Calculated properties

W3TiC4 (R3m, rhombohedral) by DFT (r2SCAN) => density 12.99 g/cm³, energy above competing phases 33 meV/atom, cohesive energy 7.74 eV/atom, states at Fermi level 0.11 per eV per atom
V4Se3S (P-6m2, hexagonal) by DFT (r2SCAN) => density 5.52 g/cm³, energy above competing phases 14 meV/atom, cohesive energy 4.76 eV/atom